DFT results

When Os<sub>O</sub> in IrO<sub>2</sub> (No. 136) is calculated with r²SCAN, the Bader charge on Os is 0.86 e, the Os magnetic moment is 0 μB, the Ω<sub>rel</sub> is 13.0 Å³, the shortest osmium-oxygen distance is 2.15 angstrom and the shortest osmium-iridium distance is 2.21 angstrom.